1. AlCoPdSc (F4̄3m), (110) surface, slab thickness = 4.3 Å: mBEEF density of states within about 0.2 eV of the Fermi level 0.576 states/eV per atom, spin polarisation near the Fermi level -14.03 %, largest spin moment on one atom 1.345 μB
2. B₂Ni₅Zr (Immm): EV93 density of states within about 0.2 eV of the Fermi level 0.437 states/eV per atom
3. CoInTi₂ (C2/m): DFT-LDA density of states within about 0.2 eV of the Fermi level 0.890 states/eV per atom
4. Fe₄Zn₃, slab cut parallel to the (001) plane, thickness ≈ 10 Å, indexed as {100} in the underlying cubic cell, In substituted for the outermost Zn: DFT (PBEsol) density of states within about 0.2 eV of the Fermi level 0.750 states/eV per atom, spin polarisation near the Fermi level -3.93 %, largest spin moment on one atom 2.188 μB
5. Pd₅Rh (P4/mmm), (101) surface, slab thickness = 10.6 Å: DFT-LDA (remark: doubtful) density of states within about 0.2 eV of the Fermi level 2.182 states/eV per atom
6. AgMgSn (I4/mmm), (110) surface, slab thickness = 9.0 Å: DFT (PBEsol) density of states within about 0.2 eV of the Fermi level 0.283 states/eV per atom
7. LaTe₃Zr (C2/m), (001) surface, slab thickness = 9.4 Å: N12 density of states within about 0.2 eV of the Fermi level 0.647 states/eV per atom
8. Al₄IrRh, slab cut parallel to the (010) plane, ~7 Å thick, indexed on the ordered crystal's axes, outermost Al replaced by Pt: r2SCAN meta-GGA density of states within about 0.2 eV of the Fermi level 0.740 states/eV per atom
9. Pt₃Zn₂, slab cut parallel to the (0001) plane, thickness ≈ 11 Å, indexed as {111} in the underlying cubic cell, Ir substituted for the outermost Pt: HSE06 hybrid DFT density of states within about 0.2 eV of the Fermi level 0.591 states/eV per atom
10. C₂Hf₂Ti (C2/m), (001) surface, slab thickness = 11.7 Å: HSE06 hybrid DFT density of states within about 0.2 eV of the Fermi level 0.301 states/eV per atom
11. rock-salt zirconium nitride, (001) surface, slab thickness = 9.1 Å: r²SCAN+SOC density of states within about 0.2 eV of the Fermi level 0.418 states/eV per atom
12. cobalt aluminide (P3m1), (112̄0) surface, slab thickness = 5.3 Å: HSE03 (remark: doubtful) density of states within about 0.2 eV of the Fermi level 0.278 states/eV per atom, spin polarisation near the Fermi level 13.90 %
13. Rh2Al3 (P-3m1), (0001) surface, 10.2 Å film: HSE06 hybrid DFT density of states within about 0.2 eV of the Fermi level 0.427 states/eV per atom
14. GaO₂V, slab cut parallel to the (112̄0) plane, ~8 Å thick, indexed on the ordered crystal's axes: DFT (PBEsol) density of states within about 0.2 eV of the Fermi level 0.309 states/eV per atom
15. VPtB (Cmcm): DFT (PBEsol) density of states within about 0.2 eV of the Fermi level 0.571 states/eV per atom
16. GaLaNi₂ (R3̄m): HSEsol density of states within about 0.2 eV of the Fermi level 0.574 states/eV per atom, mean Fermi velocity 5.094 10⁵ m/s
17. CaMg₆Y₂ (P6/mmm): optB88-vdW density of states within about 0.2 eV of the Fermi level 0.831 states/eV per atom
18. Ca2YGa6 (P6/mmm): DFT-LDA (remark: doubtful) density of states within about 0.2 eV of the Fermi level 0.480 states/eV per atom
19. La2Pd6B (P-3m1), (0001) surface, 10.6 Å film: r2SCAN meta-GGA density of states within about 0.2 eV of the Fermi level 0.272 states/eV per atom
20. AsAuC₂Mn₄ (P6̄m2): HSE12s density of states within about 0.2 eV of the Fermi level 0.364 states/eV per atom, spin polarisation near the Fermi level 6.91 %, largest spin moment on one atom 3.562 μB
21. Ag₈Sn (I4/mmm), (001) surface, slab thickness = 4.1 Å: r2SCAN meta-GGA (remark: doubtful) density of states within about 0.2 eV of the Fermi level 0.334 states/eV per atom
22. AuLa₈Zn₂ (C2/m), (010) surface, slab thickness = 7.8 Å: r²SCAN+D3(BJ) density of states within about 0.2 eV of the Fermi level 1.237 states/eV per atom
23. LaRh2Si2N (I4/mmm), (100) surface, 6.0 Å film: WC density of states within about 0.2 eV of the Fermi level 0.589 states/eV per atom
24. Ta3AsP2 (P-6m2), (11-20) surface, 6.6 Å film: DFT (PBEsol) density of states within about 0.2 eV of the Fermi level 0.286 states/eV per atom